Task: estimate the r2SCAN+rVV10 result for Sr2HgSbO6 (C2/m).
Answer: bulk modulus 108 GPa

Task: estimate the r²SCAN result for BaAgTeF (P4/nmm).
Answer: bulk modulus 46 GPa

Q: What does r2SCAN+rVV10 give for SbAsTe2S (P3m1)?
A: The bulk modulus is 34 GPa.

Q: What does r2SCAN+U give for ZnFeGaO4 (Imma)?
A: The bulk modulus is 190 GPa.

Task: estimate the r2SCAN+rVV10 result for wurtzite AlSb.
Answer: bulk modulus 57 GPa
Measurements on AlSb (zincblende, F-43m) find a bulk modulus of 58 GPa.

Q: What does r2SCAN+U give for K3Ni2O4 (Cmcm)?
A: The bulk modulus is 48 GPa.

Task: estimate the r²SCAN result for Y3AlN (Pm-3m).
Answer: bulk modulus 93 GPa

Q: What does r²SCAN give for Nb6NiIn (Pm-3)?
A: The bulk modulus is 173 GPa.

Task: estimate the r2SCAN+rVV10 result for Lu2PSe (I41/amd).
Answer: bulk modulus 96 GPa

Q: What does r²SCAN give for NaAg7Ta8O24 (R3)?
A: The bulk modulus is 106 GPa.

Q: What does r2SCAN+U give for Cu2V2O7 (P21/c)?
A: The bulk modulus is 82 GPa.
As measured, Cu2V2O7 (phase not stated) has a bulk modulus of 64 GPa.

Task: estimate the r²SCAN result for SnGeTeSe (Cm).
Answer: bulk modulus 29 GPa

Q: What does r²SCAN give for V5S8 (C2/m)?
A: The bulk modulus is 53 GPa.

Task: estimate the r²SCAN result for HfTiN2 (Fd-3m).
Answer: bulk modulus 275 GPa

Task: estimate the r²SCAN result for ThHfSnO6 (Pna21).
Answer: bulk modulus 178 GPa

Task: estimate the r²SCAN result for FeCoGe2 (P21).
Answer: bulk modulus 143 GPa

Q: What does r2SCAN+U give for Co3(C2O4)(SeO3)2 (C2/m)?
A: The bulk modulus is 73 GPa.

Task: estimate the r²SCAN result for KLu2CuO4 (P-3m1).
Answer: bulk modulus 108 GPa

Q: What does r2SCAN+rVV10 give for Sr7LaO8 (Fm-3m)?
A: The bulk modulus is 102 GPa.

Q: What does r²SCAN give for InGaAl5Sb5As2 (P1)?
A: The bulk modulus is 58 GPa.

Task: estimate the r²SCAN result for BaGeSi (P21/m).
Answer: bulk modulus 33 GPa

Task: estimate the r²SCAN result for Ni2HgCd (Fdd2).
Answer: bulk modulus 106 GPa

Task: estimate the r2SCAN+rVV10 result for Be6PdPtTe8 (Pmm2).
Answer: bulk modulus 66 GPa

Q: What does r²SCAN give for MgZnAl2Sb2Te2 (P21)?
A: The bulk modulus is 48 GPa.

Q: What does r2SCAN+U give for WMo2O6 (P321)?
A: The bulk modulus is 192 GPa.

Q: What does r²SCAN give for KSnS2Cl (Pnma)?
A: The bulk modulus is 30 GPa.

Q: What does r2SCAN+U give for ZnNi2O4 (I41/a)?
A: The bulk modulus is 190 GPa.

Task: estimate the r²SCAN result for TiFe3Co8Al4 (Pm-3m).
Answer: bulk modulus 198 GPa

Q: What does r2SCAN+rVV10 give for CoTaO4 (P21/c)?
A: The bulk modulus is 236 GPa.

Q: What does r²SCAN give for LiCa2In (Fm-3m)?
A: The bulk modulus is 29 GPa.

Q: What does DFT-LDA give for NiRu3Al4 (P4/mmm)?
A: The bulk modulus is 219 GPa.

Task: estimate the GGA-PBEsol result for Mg12Se2S21 (P3).
Answer: bulk modulus 62 GPa